| Formula | Symmetry | System | Method | Remark | Result |
|---|---|---|---|---|---|
| α-quartz silicon dioxide | P3221 | O(i)-Zr(Si) pair, +2 charge state, S = 1, near-C1 symmetry | DD-PBE0 on HSE06 geometries | such values missed their lab check; not corrected for spin contamination | spin-spin contribution to the zero-field splitting D 64407 MHz; absolute value of the rhombic ZFS parameter E (spin-spin part) 367 MHz |
| amorphous oxide with a metal composition of In:Ga:Zn = 4:1:1 | - | O atom (bonded to 4 In; 1.81 Å from the defect) at an O vacancy holding one H (charge -1; as H on metal; the missing O was bonded to 4 In; nearest metals Ga at 1.7 Å, In at 1.7 Å, In at 1.8 Å, In at 3.2 Å and Zn at 3.6 Å) | HSE06 on r2SCAN geometries | such values missed their lab check; a learned potential made the glass; it may ionize in a larger cell; metals trap two of the electrons, and in HSE06 such forms are almost never as stable as charge +1 | ¹⁷O quadrupolar coupling constant C_Q -3.22 MHz |
| a-InZnO (In:Zn = 1:5) | - | O atom (bonded to 4 Zn at 1.93 to 2.03 Å), defect-free, melt-quenched sample 2 | LAK on r2SCAN geometries | such values missed their lab check; a learned potential made the glass | ¹⁷O quadrupolar coupling constant C_Q -2.02 MHz |
| AB-type thermal ALD of Mo on Mo(110) (A = Mo(CH2CHCH2)Cp(CO)2, B = NH3) | - | doses: 10 Pa for 2 s then 100 Pa for 10 s, with 5 s purges | a mean-field microkinetic model on rev-vdW-DF2 (worse than guessing on published processes) | this model missed its lab check; the precursor already loosens a ligand as it lands; the model has no sink for the precursor's carbon, so any that stays limits growth; no growth of Mo, with solid C favoured; that may be false, as this functional puts deposition too far uphill | net growth per cycle of molybdenum at a deposition temperature of 100 °C 0.00 atoms/nm²; net growth per cycle of molybdenum at a deposition temperature of 200 °C 0.00 atoms/nm²; net growth per cycle of molybdenum at a deposition temperature of 300 °C 0.00 atoms/nm² |
| reaction Ru(MeCp)* + O* → Ru* + cyclo[C(CH3)(O)CHCHCHCH]* on Ru(0001) | - | - | optB88-vdW//rev-vdW-DF2 | this method puts whole depositions too far uphill | reaction energy with each species adsorbed separately 1.54 eV |
| amorphous InGaZnO4 quenched at 270 K/ps | - | Ga atom (neighbours O at 1.79, 1.85, 1.87 and 1.89 Å; nearest metal Zn at 3.12 Å; 4.51 Å from the defect) at an O vacancy (charge +1; the missing O was bonded to 1 In, 1 Ga and 2 Zn; nearest metals Ga at 1.9 Å, In at 2.2 Å, Zn at 2.4 Å, Zn at 2.6 Å and Ga at 3.4 Å) | HSE06 on r2SCAN geometries | a learned potential made the glass; this form is never the stable one in HSE06 | local s spin magnetization inside the PAW sphere 0.003 electrons; spin-up minus spin-down p occupancy of the atom's PAW sphere 0.003 electrons; l = 2 spin population in the atom's PAW augmentation sphere 0.001 electrons |
| CoSi(100) slab with one O atom substituted at the Co site 0.1 Å below its Co/Si-terminated surface | - | O displaced from the lattice site after relaxation | rev-vdW-DF2 | this method missed its lab check on pure metals | E_seg (vs. equivalent site 4.3 Å deep, negative when this site is preferred) -3.12 eV |
| metallic rhodium | Fm-3m | freestanding 0.66 nm thick membrane with (111) surface orientation, made, 3 atomic layers thick, top surface covered by an ordered oxygen overlayer at 8 atoms nm⁻² | r2SCAN | magnetic here, unlike the bulk, perhaps spuriously; functionals differ widely on its moments | maximum magnetic moment per atomic site 0.87 μB; minimum atomic magnetic moment m_min (negative when opposite to the largest moment) 0.00 μB; sum of local magnetic moments per 7-atom cell 3.13 μB |
| monoclinic HfO2 | P21/c | Y on Hf's site next to interstitial H, charge 0, atom: O with 1 H at 0.98 Å, 2 Hf at 2.14 to 2.24 Å, 1 Y at 2.27 Å and 1 O at 2.57 Å, 1.0 Å from the defect | r2SCAN | - | ground-state q_Bader(O) -1.37 e; defect-induced change in the Bader charge on oxygen -0.08 e |
| interstitially incorporated Co in amorphous Si3N4 | - | net charge -1, Fermi energy at midgap, cell average over ground-state sites | r2SCAN+rVV10 on r2SCAN geometries | not checked against measurements; a learned potential made the glass; the guest binds to a flaw of the glass in some cells | dissolution energy relative to bulk Co 1.57 eV; solution energy relative to an isolated Co atom -3.33 eV |
| the reaction Ni(EtCp)* + H* → Ni* + EtCpH* on Ni/Si-terminated NiSi(111) | - | EtCpH: 1-ethylcyclopentadiene | optB88-vdW//rev-vdW-DF2 | the same calculation in rev-vdW-DF2 missed its lab check; the saddle is only one stage's, and another may be higher; DFT didn't follow the whole path | activation barrier from reactants adsorbed at infinite separation 2.04 eV |
| unimolecular decomposition of the free GeClI cation to Cl + GeI⁺ | - | - | ωB97M-V//ωB97X-D3(BJ) | not checked against measurements | reaction energy for dissociation at 0 K 1.71 eV |
| SiCl2N(C(CH3)(NCH(CH3)2))(CH(CH3)2)* → SiClN(C(CH3)(NCH(CH3)2))(CH(CH3)2)* + Cl* on Si-terminated CoSi2(111) | - | - | rev-vdW-DF2 | not checked against measurements | reaction energy with each species adsorbed separately 0.03 eV |
| the reaction CCOH* → CCO* + H* on Cu(111) | - | - | r2SCAN+rVV10//rev-vdW-DF2 | not checked against measurements | reaction energy with each species adsorbed separately -1.11 eV |
| bare Ir(111) | - | N atom (in C3H9AlN; bonded to 3 C and Al) of reacted AlH3(NMe3) (split into C3H9AlN (on Ir) and 3 × H (on Ir)), coverage 0.98 per nm² | PBEsol ΔSCF on r2SCAN+rVV10 geometries | not checked against measurements; other products may be lower; the hole is probably overscreened in this small cell | core-level N 1s binding-energy shift (relative to N bonded to 3 C and Al in gaseous AlH3(NMe3), after adding the adsorbate-free surface's work function) 1.32 eV |
| reaction Ti(N(CH3)2)2Cl2* → Ti(N(CH3)2)2Cl* + Cl* on Si-terminated C54-TiSi2(111) | - | - | harmonic transition-state theory on RPBE//rev-vdW-DF2 | - | lg(k_rev/s⁻¹) at 300 °C, site-normalised, unit coverages 6.6; log10 γ at 300 °C, γ = reaction probability per gas-surface collision -18.5 |
| otherwise clean Si(001)-2×1 | - | reaction GaCl2* → GaCl* + Cl* (decomposition of an adsorbed fragment; the group's Cl moves to a surface Si atom that is three or more bonds from its site, and its Ga atom bonds to a surface Si atom that is two bonds from its site) at the two atoms of one dimer (Si-GaCl2 and Si-Cl), 2.36 nm² cell | RPBE//r2SCAN+rVV10 | not checked against measurements; a state with two lone dangling bonds may have a lower, spin-polarized form; the reference surface isn't in its lowest form | E_rxn -0.53 eV |
| (Sc, Sb) co-doped rutile TiO2 with 2 Sc and 2 Sb on Ti sites in 8 formula units | - | lowest arrangement found, stress-free, space group C2/m, the ideal rutile cell's axes a ≤ b, single domain at 0 K and fixed strain | LDA | the same calculation in r2SCAN+rVV10 missed its lab check; undoped rutile TiO2 comes out much too soft | avg. static dielectric constant κ 41.2; static dielectric constant along a 45.7; static dielectric constant along b 45.7; c-axis static dielectric constant 32.1 |
| isolated neutral O–Ba diatomic system | - | vs. Ecm, classical scattering on the repulsive part of V(r), lowest state found | scalar-relativistic CCSD(T) | not checked against measurements | momentum-transfer cross section at 100 eV 3.12 Å²; momentum-transfer cross section at 300 eV 1.94 Å²; momentum-transfer cross section at 1000 eV 0.940 Å²; momentum-transfer cross section at 3000 eV 0.431 Å² |
| the gas-phase dissociative electron attachment e⁻ + AlMe2(NEtMe) → AlMe2⁻ + NEtMe | - | - | CCSD(T)//ωB97X-D3(BJ) | not checked against measurements | thermochemical threshold Eth(0 K) 3.15 eV |
| gas-phase reaction Ru(C2H5)Cp(CO)2 + Si(OH)(CH3)(OSiH3)2 → Ru(OSi(CH3)(OSiH3)2)Cp(CO)2 + C2H6 | - | second reactant: a molecular model of a silanol beside a methyl; surface modeled: a low-k organosilicate | transition-state theory with Eckart tunneling on ωB97M-V//ωB97X-D3(BJ) | not checked against measurements | log₁₀[k∞(100 °C)/(cm³ molec⁻¹ s⁻¹)] -49.1; log₁₀[k∞(200 °C)/(cm³ molec⁻¹ s⁻¹)] -42.4; log₁₀[k∞(300 °C)/(cm³ molec⁻¹ s⁻¹)] -38.0; log₁₀[k∞(400 °C)/(cm³ molec⁻¹ s⁻¹)] -34.9 |
| gas-phase oxidative addition Ru(tmm)(CO)2 + CH3CH2I → Ru(C2H5)(tmm)I(CO)2 | - | tmm: trimethylenemethane | ωB97X-D3(BJ) | a species has a lower, rearranged form | Ru Hirshfeld charge (product) 0.34 e |
| MgAl2O4 (amorphous) | - | reaction Al-O + H2O → Al-OH + H-O of one molecule with one Al-O bond, one representative bond, r = 1.91 Å, attacked atom Al (neighbors O ×6), leaving atom O (neighbors Al ×3, Mg ×1, angles to the bond 91°/95°/166°) | transition-state theory on r2SCAN+rVV10 | not checked against measurements; a learned potential made the glass; other bonds change too; may be several orders of magnitude too high; the search is unsure in glasses with a metal; no tunnelling or back reaction | log10 per-bond rate (s⁻¹, equilibrated with 1 bar of gas, 25 °C) -31.9 |
| gaseous HfCpH2⁻ | - | singlet, anion of: (cyclopentadienyl)dihydridohafnium | ωB97M-V//ωB97X-D3(BJ) | a ground state's spin is unsure | singlet-to-triplet electronic energy change 0.05 eV |
| Cl substituting for Cu at the coincidence interface of Al-terminated θ-CuAl2(001) with Ti(0001) | - | A = 1.08 nm² per solute, coincidence lattice of 3:15 surface meshes, azimuthal rotation 15°, Ti strained by 0.1% and -3.6% | RPBE | the same calculation in r2SCAN missed its lab check; an idealized interface, with no sites tried inside the Ti; the partner has distorted; the interface was relaxed in a higher electronic state; the conductor would break within itself first | Rice-Wang embrittlement energy per solute atom, signed negative for embrittlers and positive for cohesion enhancers, solute ending up on the CuAl2 fracture surface -0.75 eV |
| GaAs | F-43m | interstitial Cu at the Ga core of the 90° Shockley partial, Burgers vector 1/6⟨112⟩, line along ⟨110⟩, glide plane (111), core structure: glide set, with the double-period reconstruction, one defect per 16.0 Å of line | r2SCAN | - | dNN(Cu) at the dislocation core, q = +1 2.36 Å; Löwdin Q(Cu), core site, charge state +1 0.81 e; distance of the lowest-energy site from the dislocation core centre, charge state +1 1.2 Å; excess Voronoi volume of its most stable site in the clean dislocation core, for charge state +1 0.2 % |
| zinc-blende SiGe | - | V(Si)-V(Si) pair, chemically ordered alloy, total spin moment of 1 μ_B in the +1 charge state and 0 μ_B in the 0 charge state | HISS | the same atoms are lower as another defect; it has rearranged away from the named sites; the spin is unsure; may be a broken-symmetry spin state; such values missed their lab check | photoluminescence linewidth at 0 K for recombination of a conduction-band electron with the defect in charge state +1 0.11 eV |
| gas-phase dissociative electron attachment e⁻ + n-C5H12 → CH3CH2CH2CH2CH2⁻ + H | - | parent molecule: pentane | r2SCAN-D4//ωB97X-D3(BJ) | not checked against measurements | thermochemical threshold Eth(0 K) 4.27 eV |
| dissociation of adsorbed BBB into B2* and B* on Si-terminated t-MoSi2(112) (tetragonal) | - | - | optB88-vdW//rev-vdW-DF2 | not checked against measurements; the surface itself rearranges; an adsorbed atom has sunk below the surface | reaction energy with each species adsorbed separately 0.13 eV |
| C6* (chain) → CCCC* + C2* on Si-terminated NiSi2(111) | - | chain-C6: a chain of bare carbon atoms | r2SCAN+rVV10//rev-vdW-DF2 | the same calculation in rev-vdW-DF2 missed its lab check; the surface itself rearranges | forward barrier Ea,fwd, referenced to the adsorbed reactant 1.81 eV |
| gas-phase negative ion formation via e⁻ + Ru(O)H2 → Ru(O)H + H⁻ | - | - | ωB97M-V//ωB97X-D3(BJ) | not checked against measurements | thermochemical threshold Eth(0 K) 1.98 eV |
| a-GaZnO (Ga:Zn = 1:5) | - | O atom (bonded to 4 Zn; 3.56 Å from the defect) at interstitial H (charge +1; as a hydroxyl; nearest metals Zn at 2.4 Å, Zn at 2.4 Å, Zn at 2.6 Å, Zn at 2.8 Å and Zn at 2.8 Å) | LAK on r2SCAN geometries | such values missed their lab check; a learned potential made the glass; includes a lasting rearrangement of the glass | ¹⁷O quadrupolar coupling constant C_Q -3.84 MHz |